A (100)-oriented surface of Hf2Zr3Rh3 (space group Immm, #71) (film thickness 6.8 Å) was studied in HSE06 hybrid DFT, where its density of states within about 0.2 eV of the Fermi level equals 0.724 states/eV per atom. Within HSEsol+SOC, a (101)-oriented surface of Ti4IrRh (space group P4/mmm, #123) (film thickness 8.7 Å) is found to have a density of states within about 0.2 eV of the Fermi level of 0.602 states/eV per atom. Within r²SCAN+SOC, W2RuPt (space group I4/mmm, #139) is found to have a density of states within about 0.2 eV of the Fermi level of 0.422 states/eV per atom and a mean Fermi velocity of 6.864 10⁵ m/s. A (110) film of Co2PtAl3 (about 8 Å thick (on the ordered crystal's own axes), with Ga for the outermost Al) was studied in r2SCAN meta-GGA, where its density of states within about 0.2 eV of the Fermi level equals 0.409 states/eV per atom, its spin polarisation near the Fermi level equals -29.34 % and its largest spin moment on one atom equals 1.222 μB. Within HISS+SOC, WCr (space group Imma) is found to have a density of states within about 0.2 eV of the Fermi level of 0.319 states/eV per atom and a mean Fermi velocity of 6.303 10⁵ m/s. Within DFT (PBEsol), SrIrIn2 (space group Cmcm) is found to have a density of states within about 0.2 eV of the Fermi level of 0.475 states/eV per atom. A (001)-oriented surface of ZrRuIn (space group Cmcm, #63) (film thickness 11.0 Å) was studied in r2SCAN meta-GGA, where its density of states within about 0.2 eV of the Fermi level equals 0.855 states/eV per atom. alpha′-Ag3In (space group Pm-3m, #221) was studied in DFT (PBEsol), where its density of states within about 0.2 eV of the Fermi level equals 0.289 states/eV per atom and its mean Fermi velocity equals 12.67 10⁵ m/s. Within DFT (PBEsol), Sc2Ti2Sn2O (space group I4/mmm, #139) is found to have a density of states within about 0.2 eV of the Fermi level of 0.789 states/eV per atom, a shear modulus (Hill average) of 33.73 GPa, a Young's modulus (Hill average) of 91.64 GPa, an elastic constant C11 of 151.7 GPa, an elastic constant C12 of 123.6 GPa and an elastic constant C13 of 54.41 GPa. A (10-10)-oriented surface of Ba2CuZn (space group P6_3/mmc, #194) (film thickness 3.9 Å) was studied in DFT (PBEsol) (remark: doubtful: the k-mesh, or the interpolation on it, may be too coarse), where its density of states within about 0.2 eV of the Fermi level equals 1.278 states/eV per atom. Within HSE06 hybrid DFT, ZrCoSi3 (space group Cmmm) is found to have a density of states within about 0.2 eV of the Fermi level of 0.227 states/eV per atom. Within HISS, Bi2AsSe (space group R-3m, #166) is found to have a density of states within about 0.2 eV of the Fermi level of 0.470 states/eV per atom and a mean Fermi velocity of 9.811 10⁵ m/s. A (110)-oriented surface of Ta2MoPd (space group P4/mmm, #123) (film thickness 4.6 Å) was studied in r²SCAN+SOC, where its density of states within about 0.2 eV of the Fermi level equals 0.921 states/eV per atom. Within SOGGA, Y4N3 (space group I4/mmm, #139) is found to have a density of states within about 0.2 eV of the Fermi level of 0.355 states/eV per atom. Y2ZrAs3 (space group I4/mmm, #139) was studied in r²SCAN+SOC, where its density of states within about 0.2 eV of the Fermi level equals 0.279 states/eV per atom. Within optB88-vdW, a (110)-oriented surface of IrPdCuGa (space group F-43m, #216) (film thickness 10.6 Å) is found to have a density of states within about 0.2 eV of the Fermi level of 0.560 states/eV per atom. A (10-10)-oriented surface of LaCuIn (space group P-62m, #189) (film thickness 6.4 Å) was studied in HSE06 hybrid DFT, where its density of states within about 0.2 eV of the Fermi level equals 0.804 states/eV per atom. Ni5SnSe2 (space group I4/mmm) was studied in r²SCAN+rVV10, where its density of states within about 0.2 eV of the Fermi level equals 0.584 states/eV per atom. Within r2SCAN meta-GGA, Sc2ZnAl2 (space group P4/mbm, #127) (remark: doubtful) is found to have a density of states within about 0.2 eV of the Fermi level of 0.361 states/eV per atom. Within WC, a (110)-oriented surface of TiMoN (space group I4_1md, #109) (film thickness 4.4 Å) is found to have a density of states within about 0.2 eV of the Fermi level of 0.999 states/eV per atom. A (010)-oriented surface of Zr2CrN3 (space group Immm, #71) (film thickness 9.0 Å) was studied in r2SCAN meta-GGA, where its density of states within about 0.2 eV of the Fermi level equals 0.281 states/eV per atom and its largest spin moment on one atom equals 3.112 μB. BaPdGe2 (space group R-3m, #166) was studied in DFT (PBEsol), where its density of states within about 0.2 eV of the Fermi level equals 0.357 states/eV per atom and its mean Fermi velocity equals 5.738 10⁵ m/s. Within DFT-LDA, a (110)-oriented surface of IrGe2 (space group Fm-3m, #225) (film thickness 12.5 Å) (remark: doubtful) is found to have a density of states within about 0.2 eV of the Fermi level of 0.424 states/eV per atom. A (11-20)-oriented surface of FeCo2Ni4 (space group R3m, #160) (film thickness 6.1 Å) was studied in DFT (PBEsol), where its density of states within about 0.2 eV of the Fermi level equals 1.174 states/eV per atom, its spin polarisation near the Fermi level equals -73.72 % and its largest spin moment on one atom equals 2.971 μB. Within DFT (PBEsol), the (100) surface of Sc5SeS5 (space group C2/m) (10.9 Å film) is found to have a density of states within about 0.2 eV of the Fermi level of 0.496 states/eV per atom. Within HSE06 hybrid DFT, the (0001) surface of Ti8Ta6Al (space group R-3) (11.2 Å film) is found to have a density of states within about 0.2 eV of the Fermi level of 0.831 states/eV per atom. Sc3RhAl3Sn2 (space group P-62m) was studied in optB86b-vdW (remark: doubtful), where its density of states within about 0.2 eV of the Fermi level equals 0.314 states/eV per atom. Within r2SCAN meta-GGA, a (001)-oriented surface of Ir3Co4 (space group I4/mmm, #139) (film thickness 12.2 Å) is found to have a density of states within about 0.2 eV of the Fermi level of 1.063 states/eV per atom, a spin polarisation near the Fermi level of -60.81 % and a largest spin moment on one atom of 2.134 μB. Within DFT-LDA, a (11-20)-oriented surface of Ir3Zn (space group P-6m2, #187) (film thickness 4.1 Å) is found to have a density of states within about 0.2 eV of the Fermi level of 1.466 states/eV per atom. A (010)-oriented surface of Zr2CoSi (space group Pmc2_1, #26) (film thickness 10.6 Å) was studied in r²SCAN+rVV10, where its density of states within about 0.2 eV of the Fermi level equals 0.975 states/eV per atom. A (001)-oriented surface of MgAu6Zn5 (space group Immm, #71) (film thickness 6.6 Å) was studied in HSE06 hybrid DFT, where its density of states within about 0.2 eV of the Fermi level equals 0.340 states/eV per atom. A (001) surface slab of Sc6Ag5Sn (around 7 Å thick, {110} surface in the parent cubic setting, substitutional Mg on the outermost Ag sites) was studied in HSE06 hybrid DFT, where its density of states within about 0.2 eV of the Fermi level equals 0.921 states/eV per atom.